Computed values

compound  symmetry  system  method  remark  result
RhAl (rhodium aluminide)  Pm$\bar{3}$m  bound He–vacancy pair, with the vacancy on the Al site,, 8 Rh and 6 Al around He, counting the energy to form the vacancy, He dissolved from its own gas, removed Al placed in a pure Al reservoir  r2SCAN+rVV10 on rescaled r2SCAN geometries  not checked against measurements  solution energy without ZPE correction 3.80 eV; solution energy with zero-point vibrational energy (ZPVE) evaluated at the r2SCAN level 3.89 eV
TiB2  P6/mmm  interstitial N, most stable site, N next to 2 B, host B displaced off the lattice sites, N taken from NH3 with release of H2  r2SCAN meta-GGA  not checked against measurements  solution energy without ZPE correction 5.64 eV; ZPE-corrected solution energy 5.25 eV
an extra Rh atom in amorphous silicon oxycarbide with 9% C and no H  -  charge +2, Fermi level at mid-gap, mean over cells' lowest sites  r2SCAN+rVV10 on r2SCAN geometries  not checked against measurements; the glass is a bond-switching model  formation energy in the Rh-rich limit (bulk Rh reference) 5.63 eV; solution energy relative to an isolated Rh atom -0.16 eV
WC  P-6m2  Zn on W's site, rich limits set by the pure elements or spontaneous vacancies, ignoring other compounds  optB86b-vdW on r2SCAN geometries  not checked against measurements  heat of solution of bulk zinc at the W-rich limit 4.79 eV; heat of solution of bulk zinc at the C-rich limit 4.30 eV
VSi$_{2}$ (vanadium disilicide)  P6$_{2}$22  bound P–vacancy pair, with the vacancy on the Si site,, P coordinated by 5 V and 9 Si, vacancy formation energy included, P from PH$_{3}$ releasing H$_{2}$, removed Si referenced to elemental Si  r2SCAN+rVV10 on rescaled r2SCAN geometries  not checked against measurements  solution energy without ZPE correction -0.24 eV; solution energy with zero-point vibrational energy (ZPVE) evaluated at the r2SCAN level -0.43 eV
amorphous As2Se3  -  one triplet O2 molecule, at one cell's lowest site, centred 3.28 Å from the nearest atom of the undisturbed glass, closest contact O to Se 3.31 Å  rev-vdW-DF2 on r2SCAN+rVV10 geometries  not checked against measurements; a learned potential made the glass; the search can miss sites where the gas takes an electron or reacts  solution energy E$_{sol}$ (gas-phase reference, negative = bound) -0.22 eV
TiSi$_{2}$ (titanium disilicide)  Fddd  I at an interstitial site, energetically most favorable site, I dislodges Si and takes its place, 5 Ti and 10 Si around I, host Si moved off regular sites, for HI decomposing to dissolved I and free H$_{2}$  r2SCAN meta-GGA  not checked against measurements; the small cell strains the interstitial, raising its energy  solution energy without ZPE correction 4.91 eV; ZPE-corrected solution energy 4.93 eV
OsAl  Pm$\bar{3}$m  Na-on-Al substitution  PBEsol on r2SCAN geometries  not checked against measurements  heat of solution of sodium (references: bulk Na and bulk Al) 4.82 eV
TaB$_{2}$ (tantalum diboride)  P6/mmm  Ag-on-B substitution  optB86b-vdW on r2SCAN geometries  not checked against measurements  heat of solution of silver (references: bulk Ag and bulk B) 4.66 eV
TiN (titanium(III) nitride)  Fm$\bar{3}$m  Cd-on-Ti substitution, chemical-potential range limited by precipitation of the pure elements or by vacancies forming spontaneously, without other compounds as competing phases  r2SCAN meta-GGA  not checked against measurements  heat of solution of bulk cadmium at the Ti-rich limit 5.18 eV; heat of solution of bulk cadmium at the N-rich limit 2.97 eV
TiTaN$_{2}$  I4$_{1}$/amd  Ag at an interstitial site, chemically ordered alloy  RPBE on r2SCAN geometries  not checked against measurements; it pushes an atom of N off its site  Ag defect formation energy (reference: elemental bulk Ag) 10.66 eV
MoSi2  I4/mmm  B trapped at a vacancy of Si, B next to 5 Si and 5 Mo, including the vacancy's formation, B taken from α-rhombohedral B, removed Si referred to the pure element  PBEsol on rescaled r2SCAN geometries  not checked against measurements; vacancy energies converge slowly with the cell's size in this crystal  solution energy without ZPE correction 1.72 eV
NbAl$_{3}$ (niobium trialuminide)  I4/mmm  bound S–vacancy pair, with the vacancy on the Nb site,, S adjacent to 8 Al, relative to the defect-free crystal and gas-phase S$_{2}$, pure Nb as reservoir for the removed Nb  r2SCAN meta-GGA  not checked against measurements  solution energy without ZPE correction 1.86 eV; ZPE-corrected solution energy 1.89 eV
NiSi$_{2}$ (nickel disilicide)  Fm$\bar{3}$m  Sc-on-Si substitution  RPBE on r2SCAN geometries  not checked against measurements  heat of solution of scandium (references: bulk Sc and bulk Si) -0.57 eV
HfC (hafnium(IV) carbide)  Fm$\bar{3}$m  Au-on-Hf substitution  optB86b-vdW on r2SCAN geometries  not checked against measurements  heat of solution of gold (references: bulk Au and bulk Hf) 7.13 eV
amorphous-phase TiSi$_{2}$O$_{6}$  -  one N2 molecule, lowest-energy site in one cell, centered 3.01 Å from the nearest atom of the pristine glass, shortest contact N–O 2.95 Å  r2SCAN on r2SCAN+rVV10 geometries  not checked against measurements; a learned potential made the glass  solution energy E$_{sol}$ (gas-phase reference, negative = bound) -0.04 eV
amorphous-phase Al$_{3}$O$_{3}$N  -  one Ne atom, lowest-energy site in one cell, centered 2.22 Å from the nearest atom of the pristine glass, shortest contact Ne–O 2.39 Å  r2SCAN+rVV10  not checked against measurements; a learned potential made the glass  solution energy E$_{sol}$ (gas-phase reference, negative = bound) 0.61 eV; ΔZPE of dissolution 0.04 eV
TaSi$_{2}$ (tantalum disilicide)  P6$_{2}$22  Cd-on-Si substitution, chemical-potential range limited by precipitation of the pure elements or by vacancies forming spontaneously, without other compounds as competing phases  RPBE on r2SCAN geometries  not checked against measurements  heat of solution of bulk cadmium at the Ta-rich limit 1.47 eV; heat of solution of bulk cadmium at the Si-rich limit 2.14 eV
Ti2AlC  P63/mmc  Rh on Al's site  RPBE on r2SCAN geometries  not checked against measurements  heat of solution of rhodium (references: bulk Rh and bulk Al) 0.57 eV
PtAl$_{2}$ (platinum dialuminide)  Fm$\bar{3}$m  Mg-on-Al substitution, chemical-potential range limited by precipitation of the pure elements or by vacancies forming spontaneously, without other compounds as competing phases  r2SCAN meta-GGA  not checked against measurements  heat of solution of bulk magnesium at the Pt-rich limit -0.93 eV; heat of solution of bulk magnesium at the Al-rich limit 0.52 eV
TiSi (titanium monosilicide)  Pnma  Ga-on-Ti substitution  optB86b-vdW on r2SCAN geometries  not checked against measurements  heat of solution of gallium (references: bulk Ga and bulk Ti) 3.59 eV
platinum interstitial in amorphous Si$_{2}$N$_{2}$O  -  charge state +2, E$_{F}$ at midgap, averaged over the lowest-energy site of each cell  r2SCAN meta-GGA  not checked against measurements; a learned potential made the glass; the guest binds to a flaw of the glass in some cells  formation energy in the Pt-rich limit (bulk Pt reference) 5.13 eV; solution energy relative to an isolated Pt atom -0.54 eV
Nb$_{4}$N$_{3}$  I4/mmm  K-on-Nb substitution, lowest-energy inequivalent site, rich limits bounded by the elemental phases or spontaneous vacancy formation, competing compounds not considered  r2SCAN meta-GGA  not checked against measurements  heat of solution of bulk potassium at the Nb-rich limit 3.98 eV; heat of solution of bulk potassium at the N-rich limit 2.35 eV
rhodium interstitial in amorphous Zr$_{2}$Al$_{2}$O$_{7}$  -  charge state -1, E$_{F}$ at midgap, averaged over the lowest-energy site of each cell  HSE06 on r2SCAN geometries  not checked against measurements; a learned potential made the glass  solution energy relative to an isolated Rh atom -0.80 eV